Simulation summary

formula & space group & system & functional & remark & result \\
\hline
α-GeTe & R3m & Cr$_{\mathrm{Ge}}$ defect & r²SCAN+rVV10 & - & nearest-neighbor Cr-Te distance (charge state +1) 2.81 angstrom; Δr(Cr) from the lattice site, q = +1 0.31 angstrom; nearest-neighbor Cr-Te distance (charge state 0) 2.82 angstrom; Δr(Cr) from the lattice site, q = 0 0.22 angstrom; nearest-neighbor Cr-Te distance (charge state -1) 2.87 angstrom; Δr(Cr) from the lattice site, q = -1 0.15 angstrom \\
a-InGaZnO (In:Ga:Zn = 1:2:1) & - & H atom (neighbours In at 1.76 Å (which has 5 O), Ga at 2.06 Å (4 O); nearest O at 2.41 and 2.58 Å) at an O vacancy holding two H (charge +2; as one H on metal and a hydroxyl; the missing O was bonded to 2 In, 1 Ga and 1 Zn; nearest metals Zn at 2.0 Å, Ga at 2.1 Å, In at 2.5 Å, In at 2.9 Å and Ga at 3.2 Å) & r²SCAN & such values missed their lab check, which had only other elements; a learned potential made the glass & nuclear quadrupole coupling constant C_Q of ²H 0.048 MHz; EFG asymmetry parameter η 0.39 \\
unmodified anatase TiO$_{2}$(101) & - & ligand transfer O* + Hhfac → O-H* + hfac*, which hands hfac to a top Ti atom (originally bonded to 5 O), surface area of 1.55 nm² per cell & HSE06-D3(BJ)//r²SCAN+rVV10 & not checked against measurements & activation energy from the adsorbed state 0.06 eV; apparent activation barrier relative to the separated reactants -0.91 eV; E$_{b}$,rev 0.16 eV; maximum energy climb along the reaction path, from any state to a later one 0.06 eV \\
a-InGaZnO (In:Ga:Zn = 1:3:6) & - & O atom (bonded to 2 Ga and 1 Zn; 3.77 Å from the defect) at interstitial H (charge -1; as a hydroxyl; nearest metals Ga at 2.3 Å, Zn at 2.4 Å, Zn at 2.7 Å, Zn at 2.8 Å and In at 3.0 Å) & HSE06 on r²SCAN geometries & such values missed their lab check; a learned potential made the glass; metals trap two of the electrons, and in HSE06 such forms are almost never as stable as charge +1 & electric quadrupole coupling constant C_Q of the O-17 nucleus 5.49 MHz \\
N on O's site in amorphous InGaZnO4 (cooled at 270 K/ps) & - & at an O site originally bonded to Ga at 1.83 Å, Zn at 2.02 Å, In at 2.14 Å, In at 2.21 Å & HSE06 & a learned potential made the glass; not checked against measurements, and a related check on crystals missed; the RPA puts such levels lower in energy; one site in one model & (1+/1−) thermodynamic transition level below the conduction band edge 1.23 eV \\
Mo(PF$_{3}$)$_{6}$/Mo$_{3}$Si(110) (Si-terminated, Si precoverage 8.9 nm⁻²) & - & in-plane cell area 2.03 nm² & rev-vdW-DF2 & this method missed its lab check on clean surfaces & chemisorption or physisorption energy (negative if bound) -0.57 eV; E$_{ads}$ − E$_{ads}$(clean surface), positive if weaker -0.09 eV \\
wurtzite GaN & P6$_{3}$mc & nearest-neighbor Si$_{\mathrm{Ga}}$–V$_{\mathrm{Ga}}$ pair, charge -1, spin 1/2, about C1 symmetry, nucleus: Ga with 4 N at 1.92 to 1.96 Å, 1.92 Å from the atom with the most spin, the lower in isotropic coupling's size of 2 such & HSE06 & the isotropic part lacks core polarization & smallest-magnitude principal value of the ⁶⁹Ga hyperfine tensor -100 MHz; ⁶⁹Ga principal hyperfine coupling constant (second largest in magnitude) -103 MHz; largest-magnitude principal value of the ⁶⁹Ga hyperfine tensor -103 MHz \\
rearranged bare (0001) surface of β-Si$_{3}$N$_{4}$ after fluorine replaces 4.0 nitrogen atoms per square nanometer in a ratio of 3 F to one N & - & removal of one surface atom as SiF4(g), surface area of 1.50 nm² per cell & HSE06//r²SCAN+rVV10 & not checked against measurements; a rebuilt layer, which a real surface needn't reach; an upper bound & removal energy at the easiest site found, with any ligands taken from the surface 5.64 eV \\
dissociation of adsorbed AlBrCl$_{2}$ into AlBrCl* and Cl* on Al-terminated Al$_{3}$Ti(110) & - & - & optB88-vdW//rev-vdW-DF2 & this method puts whole depositions too far uphill & reaction energy with each species adsorbed separately 0.19 eV \\
dissociation of adsorbed CH$_{2}$CH into adsorbed CH$_{2}$C and H on Mo(321) & - & - & r²SCAN+rVV10//rev-vdW-DF2 & not checked against measurements & reaction energy with each species adsorbed separately -0.59 eV \\
the reaction SiCl3OC(CH3)(CHC(CH3)(O))* → acac* + SiCl3* on Ru/Si-terminated CsCl-type RuSi(110) & - & acac: acetylacetonate & r²SCAN+rVV10//rev-vdW-DF2 & not checked against measurements; a lower, chelated state may have been missed & reaction energy with each species adsorbed separately -0.70 eV \\
amorphous SiO$_{2}$ with a surface Si-CH$_{3}$ density of 4.1 nm⁻² & - & C atom (in a molecule with no bond to the surface; bonded to 3 H and C; one of 4 alike) of intact adsorbed Hf(NEtMe)4, surface coverage 0.69 nm⁻² & r²SCAN on r²SCAN+rVV10 geometries & one small patch, and a learned potential made the glass & Bader atomic charge q(C) in the electronic ground state 0.00 e; final-state Bader charge of C, including the core-hole charge -1.10 e; Bader electrons gained by the adsorbate upon core-hole creation (overestimates the charge transfer) 0.04; highest minus lowest initial-state C 1s core-level shift (CLS) among like atoms 0.36 eV \\
4H-SiC & P6$_{3}$mc & nearest-neighbor P$_{\mathrm{Si}}$–H$_{\mathrm{i}}$ pair, at the h site of Si, total magnetic moment 1 μ_B for q = +1 and 0 μ_B for q = 0, metastable configuration for q = +1 & DD-r²SCAN & one charge is never the lowest (negative U); such values missed their lab check & vertical photoluminescence energy for electron capture at charge +1 1.87 eV; E$_{opt}$ (vertical), electron photoionization to the conduction band from charge 0 3.48 eV; vertical absorption energy for exciting a valence band electron to the defect at charge +1 1.63 eV \\
cubic In$_{2}$O$_{3}$ & - & vanadium substituting for In, C2 site of the In sublattice, net charge +2, 1x10^20 defects per cm^3, ignoring scattering by free electrons and holes & HSE06 (partly with r²SCAN force constants) + T-matrix and Boltzmann transport & the same calculation in r2SCAN missed its lab check on dopants that give free carriers; the defect's scattering is probably a little low & ⟨τ$_{ph}$-def⁻¹⟩ at 0.5 THz (IFC perturbation only) 0.066 ns⁻¹; ⟨τ$_{ph}$-def⁻¹⟩ at 1 THz (IFC perturbation only) 1.0 ns⁻¹; ⟨τ$_{ph}$-def⁻¹⟩ at 1.5 THz (IFC perturbation only) 5.5 ns⁻¹; ⟨τ$_{ph}$-def⁻¹⟩ at 2 THz (IFC perturbation only) 22 ns⁻¹; ⟨τ$_{ph}$-def⁻¹⟩ at 3 THz (IFC perturbation only) 130 ns⁻¹; ⟨τ$_{ph}$-def⁻¹⟩ at 4 THz (IFC perturbation only) 120 ns⁻¹ \\
clean (100) surface of TiN & - & surface N atom (bonded to 5 Ti, and to Si of the adsorbate; level with the adsorbate-free surface's top heavy atom) beside intact adsorbed SiH4, surface coverage 0.86 nm⁻² & r²SCAN on r²SCAN+rVV10 geometries & - & Bader atomic charge q(N) in the electronic ground state -2.03 e; final-state Bader charge of N, including the core-hole charge -1.64 e \\
monoclinic hafnia & P21/c & Tc dopant on a Hf site, overall spin moment 2 μB when the defect charge is +1, 3 μB when it is 0 & r²SCAN & such values missed their lab check & FWHM at 0 K of the luminescence from electron capture by a centre of charge +1 0.57 eV \\
OSG (SiCOH) with a Si-CH$_{2}$-Si to Si-O-Si ratio of 1:3 (Si$_{32}$C$_{16}$O$_{48}$H$_{32}$ cell) & - & one CH4 molecule, lowest-energy interstitial site of one cell, centre 3.17 Å from the nearest pristine host atom, shortest nonbonded contact H···H 2.69 Å & rev-vdW-DF2 on r²SCAN+rVV10 geometries & not checked against measurements; the glass is a bond-switching model & solution energy (relative to the free gas, negative if bound) -0.31 eV \\
cubic Si & Fd$\bar{3}$m & O interstitial at the perfect screw (0°) dislocation, Burgers vector 1/2⟨110⟩, line along ⟨110⟩, core structure: glide set, reconstructed with a double period, one defect per 15.4 Å of line & r²SCAN & this method missed its lab check; the clean core has a lower form, which was corrected for & defect–dislocation binding energy at E$_{F}$ = E$_{V}$ + 0.21 eV, positive for attraction 1.35 eV; defect–dislocation binding energy at E$_{F}$ = E$_{V}$ + 0.57 eV, positive for attraction 1.35 eV \\
cyclo[CH2CHCHCHCHCH] adsorbed on Ru(0001) & - & - & rev-vdW-DF2 & - & shortest C–Ru bond length between adsorbate and surface 2.14 angstrom; d$_{max}$(C-C) within the adsorbate 1.51 angstrom \\
tetragonal NaSn$_{5}$ & P$\bar{4}$2$_{1}$m & r²SCAN geometry & PBEsol + Boltzmann transport with a constant mean free path & the same calculation in r2SCAN missed its lab check; so anisotropic that a polycrystal's value can lie far from the mean & ordinary R$_{H}$ at 295 K (H ∥ a, low-field limit, negative if electron-like) -16.9 ×10⁻¹⁰ m³/C; low-field ordinary R$_{H}$ (295 K, H ∥ c) -0.257 ×10⁻¹⁰ m³/C; ordinary R$_{H}$ at 295 K (low-field limit, directional average, negative if electron-like) -11.4 ×10⁻¹⁰ m³/C \\
the gas-phase dissociation MnOBr⁻ → MnBr + O⁻ & - & - & ωB97M-V//ωB97X-D3(BJ) & not checked against measurements & 0 K dissociation energy 5.25 eV \\
single Mo adatom on W(110) with 0.25 ML Sb substituted into the top layer & - & - & r²SCAN+rVV10 & not checked against measurements; the adatom is metastable, as it's lower once it enters or rearranges the surface; it may sink or react before it hops; the added element's arrangement is assumed & surface migration energy by the hopping mechanism, easiest direction 1.013 eV; barrier for replacement of a surface-layer atom by the adatom (exchange process) 0.244 eV \\
gaseous Si(SiMe3)F3 & - & name: trifluoro(trimethylsilyl)silane & B2GP-PLYP-D3(BJ)//ωB97X-D3(BJ) & not checked against measurements; the ion is at best metastable & anion VDE 0.98 eV \\
Ba-substituted perovskite SrTiO$_{3}$ (1 Ba on Sr sites per 4 formula units) & - & (001) film at -3% biaxial strain, space group Cmm2 & r²SCAN+rVV10 & not checked against measurements; for one orientation of the dopants & ECN of Sr 11.2; largest deviation of Sr from its ideal lattice site 0.15 angstrom; average bond length d$_{av}$ of Ti 1.913 angstrom; shortest nearest-neighbour bond length at Ti sites 1.831 angstrom; ECN of Ti 5.4; largest deviation of Ti from its ideal lattice site 0.21 angstrom \\